First-principles data

Formula & Symmetry & Case & Functional & Remark & Surface energy γ [J/m^2] \\
\hline
BaPdGe(2 1 0) surface & P2$_1$3 & - & DFT (r2SCAN) & - & 0.84 \\
InNb2S4 & R-3m & (0001) surface & r2SCAN+rVV10 & - & 0.22 \\
Ru$_3$IrGaGe$_3$(11$\bar{2}$3) surface & R3 & - & DFT (r2SCAN) & - & 1.74 \\
Er$_2$RhSi$_3$(1 1 0) surface & C222$_1$ & - & r2SCAN+rVV10 & - & 1.45 \\
Hf$_5$Nb$_2$C$_6$O$_2$(0001) surface & R$\bar{3}$m & - & DFT (r2SCAN) & - & 0.12 \\
Ba$_8$Zn$_9$Al$_2$Si$_{35}$(02$\bar{2}$1) surface & R3 & - & DFT (r2SCAN) & - & 0.82 \\
GeS2 & I-4 & (101) surface & r2SCAN+rVV10 & may be polar & 0.44 \\
Ti$_3$Cd$_2$B$_4$(0001) surface & P$\bar{3}$m1 & - & DFT (r2SCAN) & - & 0.92 \\
YGa$_2$Al(20$\bar{2}$1) surface & P$\bar{3}$m1 & - & DFT (r2SCAN) & - & 1.01 \\
Ca$_3$Ga$_2$Te$_2$O$_{12}$(1 0 1) surface & P1 & - & DFT (r2SCAN) & may be polar & 1.25 \\
CdIn$_4$As$_4$Te(0 0 1) surface & C2/m & - & r2SCAN+rVV10 & - & 0.37 \\
Ba$_2$Ir$_3$O$_{10}$(1 0 0) surface & C2/m & - & DFT (r2SCAN) & - & 0.87 \\
ScHf$_5$N$_3$(2 0 $\bar{1}$) surface & C2/m & - & DFT (r2SCAN) & - & 2.23 \\
Tc3Ni & P63/mmc & (20-21) surface, no spin & DFT (r2SCAN) & - & 3.13 \\
Pt$_2$SbP$_7$F$_{24}$(01$\bar{1}$5) surface & R3m & - & r2SCAN+rVV10 & - & 0.14 \\
Pd$_{16}$B$_3$(1 1 0) surface & C2/c & - & DFT (r2SCAN) & - & 1.73 \\
La5Th3Ge6 & P1 & (10-1) surface & DFT (r2SCAN) & - & 1.04 \\
ScNb$_{11}$N$_{20}$(1 0 0) surface & Pm & - & DFT (r2SCAN) & - & 0.67 \\
BaCuGa & P213 & (100) surface & DFT (r2SCAN) & - & 0.80 \\
Ti4IrB3C2 & P-3m1 & (0001) surface & DFT (r2SCAN) & - & 1.30 \\
Mo$_2$Tc$_2$C$_3$(10$\bar{1}$1) surface & P6$_3$/mmc & - & DFT (PBEsol) & - & 3.39 \\
TiGeF$_6$(0 1 $\bar{1}$) surface & P1 & - & DFT (r2SCAN) & - & 0.17 \\
Th2GeTe & R-3m & (0001) surface & DFT (PBEsol) & - & 1.06 \\
Ba$_{24}$Rh(BO$_3$)$_8$P$_7$(0001) surface & P$\bar{3}$m1 & - & DFT (r2SCAN) & may be polar & 0.76 \\